Simulation summary

In at the (11-21)[1-100] symmetric tilt grain boundary in hcp Ru (one solute atom per 0.84 nm²) was studied in r2SCAN meta-GGA (remark: not checked against measurements; the host has moments that may be an artifact), where its surface segregation energy from a substitutional site in bulk Ru, solute at its most stable site on either fracture surface (negative if bound) equals -2.99 eV.
Within r2SCAN meta-GGA, Nb at the coincidence interface of Ru(0001) with bcc Ta(110) (one solute atom per 0.76 nm², matched at 6:5 surface cells, rotated by 19.5°, Ta strained by 0.2% and -1.8%) (remark: not checked against measurements; an idealized interface, with no sites tried inside the Ta; the conductor would break within itself first) is found to have a surface segregation energy E_seg^surf relative to substitution in bulk Ru, solute on the Ru fracture surface (negative if bound) of -0.45 eV.
Within r²SCAN+rVV10, Sn at the coincidence interface of Ru(0001) with two sheets of graphene (one solute atom per 0.82 nm², matched at 13:16 surface cells, rotated by 13.9°, graphene strained by -1% and -1%) (remark: not checked against measurements; an idealized interface, with no sites tried inside the graphene) is found to have a surface segregation energy E_seg^surf relative to substitution in bulk Ru, solute on the Ru fracture surface (negative if bound) of -2.54 eV.